Computed values

DD-r²SCAN + one-dimensional multiphonon theory with HSE06 coupling gives interstitial H (Hᵢ) in ZrSiO₄ (zirconium silicate) [I4₁/amd] (spin-polarized, total moment 1 μB at charge state 0 and 0 μB at charge state -1, not the lowest-energy structure but a metastable one at charge state 0) (remark: one charge is never the lowest (negative U); one vibration describes it poorly; other routes probably dominate; such values missed their lab check badly, and real capture can be far faster) a direct multiphonon capture cross-section at 300 K (hole capture at charge -1) of 7e-21 cm². DD-r²SCAN + one-dimensional multiphonon theory with HSE06 coupling predicts that substitutional Cl on the O site (Cl_O) in alpha-alumina [R3̄c] (N↑ − N↓ equivalent to 1 μB at q = 0 and 0 μB at q = -1) (remark: one charge is never the lowest (negative U); near or past the s-wave limit, so it only shows fast capture; such values missed their lab check badly, and real capture can be far faster) has a direct multiphonon capture cross-section at 300 K (electron capture at charge 0) of 2.4e-13 cm². HISS + one-dimensional multiphonon theory with HSE06 coupling gives Ta on Al's site in wurtzite AlN [P63mc] (net spin 1 μB at charge +1 and 2 μB at charge 0) (remark: the carrier changes its orbital on the way; other routes probably dominate; depends on where the coupling is taken; such values missed their lab check badly, and real capture can be far faster) a direct multiphonon capture cross-section at 300 K (electron capture at charge +1) of 3e-20 cm². DD-r²SCAN + one-dimensional multiphonon theory with HSE06 coupling predicts that the complex formed by substitutional P on the N site and interstitial H (P_N–Hᵢ) in GaN (gallium nitride) (spin-polarized, total moment 1 μB at charge state 0 and 0 μB at charge state -1, not the lowest-energy structure but a metastable one at charge state -1) (remark: one charge is never the lowest (negative U); other routes probably dominate; depends on where the coupling is taken; such values missed their lab check badly, and real capture can be far faster) has a direct multiphonon capture cross-section at 300 K (hole capture at charge -1) of 3.9e-22 cm². DD-r²SCAN + one-dimensional multiphonon theory with HSE06 coupling predicts that the complex formed by interstitial H and interstitial H (Hᵢ–Hᵢ) in beta-silicon nitride (spin-polarized, total moment 1 μB at charge state -1 and 0 μB at charge state -2, not the lowest-energy structure but a metastable one at charge state -2) (remark: one charge is never the lowest (negative U); a lower electronic state was found; the pair isn't bound at some charges; such values missed their lab check badly, and real capture can be far faster) has a direct multiphonon capture cross-section at 300 K (electron capture at charge -1) of 2.1e-19 cm². r²SCAN + one-dimensional multiphonon theory with HSE06 coupling gives interstitial Ru (Ruᵢ) in 4H-silicon carbide (N↑ − N↓ equivalent to 0 μB at q = +2 and 1 μB at q = +1) (remark: the carrier changes its orbital on the way; other routes probably dominate; such values missed their lab check badly, and real capture can be far faster) a direct multiphonon capture cross-section at 300 K (hole capture at charge +1) of 5.2e-24 cm². HISS + one-dimensional multiphonon theory with HSE06 coupling gives Zn on Ti's site in anatase TiO2 [I41/amd] (net spin 1 μB at charge +1 and 0 μB at charge 0) (remark: the same atoms are lower as another defect; the host also self-traps holes; such values missed their lab check badly, and real capture can be far faster) a direct multiphonon capture cross-section at 300 K (hole capture at charge 0) of 1.4e-14 cm². HSE06 + one-dimensional multiphonon theory gives Si on Hf's site next to a vacancy of O in HfZrO4 [Pc] (on the O site with 2 Hf + 1 Zr neighbours at a mean 2.11 Å, net spin 1 μB at charge -1 and 0 μB at charge -2) (remark: it has rearranged away from the named sites; such values missed their lab check badly, and real capture can be far faster) a direct multiphonon capture cross-section at 300 K (electron capture at charge -1) of 2.3e-16 cm², a direct multiphonon capture cross-section at 150 K (electron capture at charge -1) of 7.5e-17 cm², a direct multiphonon capture cross-section at 450 K (electron capture at charge -1) of 3.4e-16 cm², a direct multiphonon capture coefficient at 300 K (electron capture at charge -1) of 2e-09 cm³/s and an activation energy of the capture cross-section near 300 K (electron capture at charge -1) of 0.03 eV. DD-r²SCAN + one-dimensional multiphonon theory with HSE06 coupling predicts that substitutional Mo on the Ga site (Mo_Ga) in β-gallium oxide (at the Ga site with 6 O neighbors (average distance 2.00 Å), spin moment 1 μB in the +2 charge state and 2 μB in the +1 charge state) (remark: the carrier changes its orbital on the way; from an extrapolated curve; other routes probably dominate; depends on where the coupling is taken; such values missed their lab check badly, and real capture can be far faster) has a direct multiphonon capture cross-section at 300 K (electron capture at charge +2) of 7.5e-22 cm². HISS + one-dimensional multiphonon theory with HSE06 coupling predicts that the complex formed by substitutional Sn on the In site and the Zn vacancy (Sn_In–V_Zn) in InGaZnO₄ (IGZO) [P2/m] (ordered-cation cell, In site, coordination number 6 (O), d_avg = 2.19 Å, M = 1 μB (q = 0), M = 0 μB (q = -1)) (remark: one charge is never the lowest (negative U); such values missed their lab check badly, and real capture can be far faster) has a direct multiphonon capture cross-section at 300 K (electron capture at charge 0) of 2e-19 cm². HSE06 + one-dimensional multiphonon theory predicts that the complex formed by substitutional Zn and interstitial C (Zn_Si–Cᵢ) in Si (silicon) (N↑ − N↓ equivalent to 1 μB at q = +1 and 0 μB at q = 0) (remark: it has rearranged away from the named sites; the same atoms are lower as another defect; such values missed their lab check badly, and real capture can be far faster) has a direct multiphonon capture cross-section at 300 K (hole capture at charge 0) of 5.1e-16 cm², a direct multiphonon capture cross-section at 150 K (hole capture at charge 0) of 5.7e-16 cm², a direct multiphonon capture cross-section at 450 K (hole capture at charge 0) of 4.2e-16 cm², a direct multiphonon capture coefficient at 300 K (hole capture at charge 0) of 7.9e-09 cm³/s and an activation energy of the capture cross-section near 300 K (hole capture at charge 0) of -0.01 eV. DD-r²SCAN + one-dimensional multiphonon theory with HSE06 coupling gives S on C's site next to a vacancy of C in C [Fd-3m] (net spin 1 μB at charge -1 and 0 μB at charge -2) (remark: other routes probably dominate; such values missed their lab check badly, and real capture can be far faster) a direct multiphonon capture cross-section at 300 K (electron capture at charge -1) of 2.6e-21 cm². r²SCAN + one-dimensional multiphonon theory with HSE06 coupling predicts that the complex formed by the Ge vacancy and interstitial H (V_Ge–Hᵢ) in zinc-blende Si₀.₅Ge₀.₅ (ordered compound, not a random alloy, M_tot(q = -1) = 0 μB, M_tot(q = -2) = 1 μB) (remark: the same atoms are lower as another defect; the spin is unsure; such values missed their lab check badly, and real capture can be far faster) has a direct multiphonon capture cross-section at 300 K (electron capture at charge -1) of 1.9e-17 cm². r²SCAN + one-dimensional multiphonon theory with HSE06 coupling predicts that the complex formed by substitutional N on the O site and the O vacancy (N_O–V_O) in bixbyite indium oxide (spin-polarized, total moment 1 μB at charge state +2 and 0 μB at charge state +1, not the lowest-energy structure but a metastable one at charge state +2) (remark: one charge is never the lowest (negative U); the host also self-traps holes; the repulsion is overstated; such values missed their lab check badly, and real capture can be far faster) has a direct multiphonon capture cross-section at 300 K (hole capture at charge +1) of 7.9e-21 cm². DD-r²SCAN + one-dimensional multiphonon theory with HSE06 coupling predicts that Cl on As's site in zinc-blende GaAs [F-43m] (net spin 0 μB at charge +2 and 1 μB at charge +1) (remark: one charge is never the lowest (negative U); from an extrapolated curve; near or past the s-wave limit, so it only shows fast capture; such values missed their lab check badly, and real capture can be far faster) has a direct multiphonon capture cross-section at 300 K (electron capture at charge +2) of 2.6e-12 cm². r²SCAN + one-dimensional multiphonon theory with HSE06 coupling gives the complex formed by substitutional N on the O site and substitutional N on the O site (N_O–N_O) in monoclinic hafnium oxide (on O bonded to 4 Hf at 2.20 Å on average and O bonded to 4 Hf at 2.20 Å on average, magnetization 0 μB per cell at charge 0 and 1 μB per cell at charge -1, not the lowest-energy form at charge 0) (remark: one charge is never the lowest (negative U); a lower electronic state was found; the carrier changes its orbital on the way; from an extrapolated curve; other routes probably dominate; such values missed their lab check badly, and real capture can be far faster) a direct multiphonon capture cross-section at 300 K (electron capture at charge 0) of 4.4e-19 cm². DD-r²SCAN + one-dimensional multiphonon theory with HSE06 coupling predicts that substitutional vanadium on the B site in zinc-blende boron arsenide (spin-polarized, total moment 2 μB at charge state 0 and 3 μB at charge state -1, not the lowest-energy structure but a metastable one at charge state -1) (remark: from an extrapolated curve; such values missed their lab check badly, and real capture can be far faster) has a direct multiphonon capture cross-section at 300 K (electron capture at charge 0) of 1.9e-14 cm².